1. FMnO<sub>3</sub>Ta in #12: a test of r²SCAN+U's magnetic order (no splitting calculated) mean altermagnetic splitting in HSE06 0.000 eV
2. Br<sub>2</sub>Ti in #164: a test of r²SCAN+U+rVV10's magnetic order (no splitting calculated) mean altermagnetic splitting in HSE06 0.000 eV
3. Cl<sub>2</sub>Cu in #15: a test of r²SCAN's magnetic order (no splitting calculated) mean altermagnetic splitting in HSE06 0.000 eV
4. Li<sub>4</sub>O<sub>4</sub>Rh in #132: a study of an altermagnet's splitting in HSE06 (with r²SCAN's k-mesh correction) mean altermagnetic splitting in HSE06 0.036 eV
5. MgMnFeCl6 in Pnn2: a study of an altermagnet's splitting in HSE06 (with r²SCAN+U's k-mesh correction) (remark: from a coarse k-mesh) mean altermagnetic splitting in HSE06 0.074 eV
6. AgHgMnCl5 in Cc: a test of r²SCAN+rVV10's magnetic order (no splitting calculated) mean altermagnetic splitting in HSE06 0.000 eV
7. Cl<sub>10</sub>CoGd<sub>6</sub> in #2: a test of r²SCAN+rVV10's magnetic order (no splitting calculated) mean altermagnetic splitting in HSE06 0.000 eV
8. CaMn<sub>2</sub>O<sub>4</sub> in #70: a study of an altermagnet's splitting in HSE06 (with r²SCAN's k-mesh correction) (remark: from a coarse k-mesh) mean altermagnetic splitting in HSE06 0.082 eV
9. FO<sub>2</sub>Os in #5: a study of an altermagnet's splitting in HSE06 (with r²SCAN+rVV10's k-mesh correction) mean altermagnetic splitting in HSE06 0.066 eV
10. Cl<sub>4</sub>CrFe in #18: a test of r²SCAN+U+rVV10's magnetic order (no splitting calculated) mean altermagnetic splitting in HSE06 0.000 eV
11. AgCrSe<sub>2</sub> in #186: a test of r²SCAN's magnetic order (no splitting calculated) mean altermagnetic splitting in HSE06 0.000 eV
12. CdFe2SiN4 in Pmn21: a study of an altermagnet's splitting in HSE06 (with r²SCAN's k-mesh correction) (remark: from a coarse k-mesh) mean altermagnetic splitting in HSE06 0.033 eV
13. VF4 in Fdd2: a study of an altermagnet's splitting in HSE06 (with r²SCAN+U+rVV10's k-mesh correction) (remark: from a coarse k-mesh) mean altermagnetic splitting in HSE06 0.014 eV
14. NiTaO4 in P21/c: a test of r²SCAN+U's magnetic order (no splitting calculated) mean altermagnetic splitting in HSE06 0.000 eV
15. CdFeO<sub>5</sub>V in #15: a study of an altermagnet's splitting in HSE06 (with r²SCAN+U's k-mesh correction) mean altermagnetic splitting in HSE06 0.067 eV
16. MnO<sub>4</sub>Ru in #88: a study of an altermagnet's splitting in HSE06 (with r²SCAN+U's k-mesh correction) (remark: from a coarse k-mesh) mean altermagnetic splitting in HSE06 0.102 eV